Computed values

[LAK] monoclinic NbTe2 (No. 12): average DOS within approximately ±0.2 eV of the Fermi level = 0.399 states/eV per atom
[HSE] Lu2BiO2 (lutetium bismuth oxide) (No. 139), at p = 16 GPa: average DOS within approximately ±0.2 eV of the Fermi level = 0.083 states/eV per atom
[LDA] Zn6InO8 (Fm-3m), on the lattice of Cu6InO8: calculated VBM–CBM gap = 0.00 eV
[GGA-PBEsol] Ni8As2P (No. 12): cell volume per atom = 11.2 Å³/atom